According to r2SCAN, La2Ni9Ge in Cmmm has a density of states at the Fermi level of 0.68 per eV per atom.
According to r2SCAN, tungsten arsenide (W5As4) in I4/m, #87 has a density of states at the Fermi level of 0.34 per eV per atom.
According to r2SCAN, Hf4PtAg in P4/mmm has a density of states at the Fermi level of 0.54 per eV per atom.
At the r2SCAN level, intermetallic YSc3Zr2 in Cmcm, #63 shows a density of states at the Fermi level of 1.34 per eV per atom.
At the r2SCAN level, C15 YbCo2 shows a density of states at the Fermi level of 1.10 per eV per atom.
At the r2SCAN level, β-LiAl shows a density of states at the Fermi level of 0.16 per eV per atom.
According to r2SCAN, calcium cobalt tin germanide (CaCo4Sn4Ge2) in I-42m, #121 has a density of states at the Fermi level of 0.43 per eV per atom.
According to r2SCAN, Pd3Cu2Au4 in C2/m has a density of states at the Fermi level of 0.28 per eV per atom.
According to r2SCAN, Fe3Ni3P2 in C2 has a density of states at the Fermi level of 0.44 per eV per atom.
At the r2SCAN level, intermetallic Fe2Pd9Cu in P4/mmm, #123 shows a density of states at the Fermi level of 0.77 per eV per atom.
According to r2SCAN, intermetallic BaLaAu3 in Cmcm, #63 has a density of states at the Fermi level of 0.52 per eV per atom.
At the r2SCAN level, BaCuAl2 in Cmcm shows a density of states at the Fermi level of 0.47 per eV per atom.
At the r2SCAN level, scandium indium sulfide (Sc8InS4) in I4/m, #87 shows a density of states at the Fermi level of 0.38 per eV per atom.
At the r2SCAN level, intermetallic RhCu8 in I4/mmm, #139 shows a density of states at the Fermi level of 0.39 per eV per atom.
According to r2SCAN, ordered Sr0.5Ca0.5Pd in Fm-3m, #225 has a density of states at the Fermi level of 0.34 per eV per atom.
At the r2SCAN level, intermetallic Mg2Pd3Sn in Cmmm, #65 shows a density of states at the Fermi level of 0.34 per eV per atom.
According to r2SCAN, intermetallic Pa3Hg in P4/mmm, #123 has a density of states at the Fermi level of 1.69 per eV per atom.
According to r2SCAN, niobium cobalt silicide (Nb4CoSi) in P4/mcc, #124 has a density of states at the Fermi level of 0.87 per eV per atom.
According to r2SCAN, intermetallic ZnGa3Al2 in P-1, #2 has a density of states at the Fermi level of 0.34 per eV per atom.
At the r2SCAN level, intermetallic Pd8CuAg2 in C2/m, #12 shows a density of states at the Fermi level of 0.96 per eV per atom.
According to r2SCAN, intermetallic LaIrPdGa2 in P4/nmm, #129 has a density of states at the Fermi level of 0.76 per eV per atom.
According to r2SCAN, intermetallic YFe5Al in Pnma, #62 has a density of states at the Fermi level of 0.52 per eV per atom.
At the r2SCAN level, calcium iron gold phosphide (CaFeAuP) in P4/nmm, #129 shows a density of states at the Fermi level of 0.38 per eV per atom.
At the r2SCAN level, tungsten aluminum germanide (WAlGe) in P3212, #153 shows a density of states at the Fermi level of 0.58 per eV per atom.